Calculated properties

[r²SCAN] ordered Cd0.75Hg0.25Te in R3m, rhombohedral: volume per atom = 35.3 Å3/atom
[r²SCAN+D4] Ga4BAs5 in I-4m2, +1% uniaxial strain along [100]: volume per atom = 20.7 Å3/atom
[MACE-MPA-0 (machine-learned potential)] Mn-Fe compound Mn5Fe in P-62m, hexagonal: volume per atom = 10.8 Å3/atom
[r²SCAN] In2Tl3Cl2Br3 in Cm, monoclinic: volume per atom = 35.3 Å3/atom
[PET-OMat-S (machine-learned potential)] SnGe4Si7 in P3m1, trigonal: volume per atom = 22.5 Å3/atom
[r²SCAN] chromium copper selenide (CrCuSe4) in P2/m, monoclinic: volume per atom = 21.1 Å3/atom
[GGA-PBEsol] VSr3PO8 in R3m, rhombohedral: volume per atom = 13.2 Å3/atom
[HSE06] CaNi3ZnAl in P2/m, -1% uniaxial strain along [100]: volume per atom = 14.9 Å3/atom